compound  symmetry  case  functional  remark  result
Tb4MgAs4Te  I-4  temperature: 300  Boltzmann equation in PET-OMat, on a structure that the potential relaxed and DFT didn't  without scattering by electrons; metallic, and in good metals electrons carry most of the heat; the lattice part leaves out scattering by electrons, so may be too high  isotropic average of the lattice thermal conductivity κ_l at 300 K from MLP-based BTE calculations 3.04 W m⁻¹ K⁻¹; largest principal value of the lattice thermal conductivity tensor at 300 K (machine learning interatomic potential, phonon BTE) 3.37 W m⁻¹ K⁻¹; lattice thermal conductivity along the least conductive direction at 300 K (BTE, machine-learned potential) 2.88 W m⁻¹ K⁻¹; highest-to-lowest directional ratio of lattice thermal conductivity κ_l at 300 K obtained by solving the BTE with a machine learning potential (MLP) 1.17; average isotopically pure lattice thermal conductivity at 300 K (BTE, machine-learning potential) 3.05 W m⁻¹ K⁻¹; a-axis lattice thermal conductivity at 300 K (BTE, machine-learned potential) 2.88 W m⁻¹ K⁻¹
ZnHgSi₂As₄  I4̄  temperature: 300, grain: 50  Boltzmann equation in PET-MAD, on a structure that the potential relaxed and DFT didn't  -  isotropic average of the lattice thermal conductivity κ_l at 300 K from MLP-based BTE calculations 6.88 W m⁻¹ K⁻¹; largest principal value of the lattice thermal conductivity tensor at 300 K (machine learning interatomic potential, phonon BTE) 7.31 W m⁻¹ K⁻¹; lattice thermal conductivity along the least conductive direction at 300 K (BTE, machine-learned potential) 6.01 W m⁻¹ K⁻¹; highest-to-lowest directional ratio of lattice thermal conductivity κ_l at 300 K obtained by solving the BTE with a machine learning potential (MLP) 1.22; average isotopically pure lattice thermal conductivity at 300 K (BTE, machine-learning potential) 7.02 W m⁻¹ K⁻¹; mean frequency-normalised phonon linewidth at 300 K from MLIP-based Boltzmann transport 0.88 %